Calculated properties

IrO2 (P42/mnm), rutile-type structure, in shear on (010) along [001], other stresses relaxed by DFT-r2SCAN (remark: run without spin, though a magnetic state lies lower at the highest stress) => min. Ir-O distance at max. stress (neighbors defined at zero strain) 1.91 angstrom, d_max(Ir–O) at peak stress over pairs that are neighbors at zero strain 2.19 angstrom